DFT results

## Na2PdAs2 (Cmcm)
r²SCAN, of the electrons alone, at long wavelengths results
birefringence: 0.939
refractive index: 3.643

## TeCl (C2/m)
r²SCAN, of the electrons alone results
birefringence: 0.989
refractive index: 2.826

## Zr(SCN)2Cl2 (P-1)
r²SCAN, of the electrons alone results
birefringence: 0.655
refractive index: 1.993

## rutile TiO2 (P42/mnm)
r²SCAN, of the electrons alone, at long wavelengths results
birefringence: 0.220
refractive index: 2.650
lab value: size of the birefringence = 0.287 (rutile, visible), refractive index = 2.9 (rutile, larger of the two principal indices)